Computed values

Formula & Symmetry & Case & Theory & Remark & Result \\
\hline
VTe2 & P63mc & - & r2SCAN+rVV10 & - & formation enthalpy -0.43 eV atom⁻¹ \\
cubic BiTi & Pm$\bar{3}$m & - & MACE-MPA-0 (machine-learned potential) & - & formation enthalpy 0.02 eV atom⁻¹ \\
cubic NiO$_{6}$SrTaY & F$\bar{4}$3m & - & PBEsol+SOC & - & net magnetic moment μ 0.20 Bohr magnetons per atom \\
triclinic C$_{6}$H$_{7}$BrO$_{3}$ & P1 & - & rVV10 & - & formation enthalpy -0.28 eV atom⁻¹ \\
monoclinic Mn$_{2}$Te$_{6}$Ti & C2/m & shear strain of +4.5% between the [010] and [001] directions & DFT (LDA) & - & near-Fermi-level density of states (DOS, window half-width ≈ 0.2 eV) 0.604 states/eV per atom; spin polarisation near the Fermi level -46.15 %; highest spin moment of any atom 2.653 μ_B \\
BiBr3 & P21/c & +1% uniaxial strain along [010] & vdW-DF2 & doubtful & m$_{h}$* (harmonic average over directions) 2.389 m_e \\
tetragonal BiIn$_{2}$S & P4/mmm & - & DFT-r2SCAN & - & volume per atom 26.8 Å³/atom \\
rhombohedral CdCl$_{6}$K$_{2}$Sn & R3 & - & HLE16 & - & m$_{e}$* 0.53 m_e \\
monoclinic OsV$_{10}$ & C2/m & - & DFT-r2SCAN & - & K$_{0}$ 216 GPa \\
hexagonal BCo$_{6}$Sn$_{2}$ & P$\bar{6}$2m & - & vdW-DF-cx & doubtful: it includes the strain energy of another functional's geometry & formation enthalpy 0.02 eV atom⁻¹ \\
tetragonal Co$_{2}$FeGa & P4/mmm & - & DFT (LDA) & - & K$_{0}$ 228 GPa \\
Cs3TeO3F3 & R3 & - & SevenNet-l3i5 (machine-learned potential) & - & volume per atom 22.5 Å³/atom \\